Computed values

GaP/GaP1−xSbx (x = 0.0625) on GaP(001) / HSE06 + SOC / electron barrier from the first layer into the second: -0.0517 eV / hole barrier from the first layer into the second: -0.275 eV / calculated first layer's gap: 2.22 eV / calculated second layer's gap: 1.89 eV
tetragonal MoSi2(001)/hexagonal Mg(0001) / r²SCAN+rVV10 / work of separation: 2.07 J/m² / shortest distance across: 2.57 Å / contact potential: 0.766 eV
orthorhombic CaSc2O4(001)/tetragonal Ca4As2O(001), lattice match 2 / r²SCAN+rVV10 / work of separation: 1.13 J/m² / shortest distance across: 2.20 Å / interface dipole: -0.551 eV
cubic BaO(100)/tetragonal TeO2(100) / r²SCAN+rVV10 / work of separation: 0.909 J/m² / shortest distance across: 1.90 Å / interface dipole: -1.47 eV
Si0.09375Ge0.90625/ZnS0.5Se0.3125Te0.1875 on GaAs(110) / HSE06 + SOC / hole barrier from the first layer into the second: 1.37 eV / calculated first layer's gap: 0.745 eV / calculated second layer's gap: 2.19 eV
cubic HfN(100)/cubic TiW(100) [bcc (100)] / r²SCAN+rVV10 / work of separation: 5.03 J/m² / shortest distance across: 2.16 Å / contact potential: -1.67 eV
orthorhombic K2PtS2(011)/cubic Ge(111) heterojunction, lattice match 3 / r²SCAN+rVV10 with HSE06 band edges / valence offset (film less substrate): -1.75 eV / conduction offset (film less substrate): -0.0147 eV
hexagonal BaAgSb(10-10)/zircon-type HfSiO4(110) / r²SCAN+rVV10 / work of separation: 0.277 J/m² / shortest distance across: 2.38 Å / interface dipole: -0.0861 eV